DFT results

compound  space group  system  theory  resistivity-mean free path product ρλ in the constant-λ approximation (from the orientationally averaged conductivity) [×10⁻¹⁶ Ω m²]
La5B2N6  C2/m  r2SCAN-optimized geometry with lattice parameters b < c < a  r2SCAN  66.1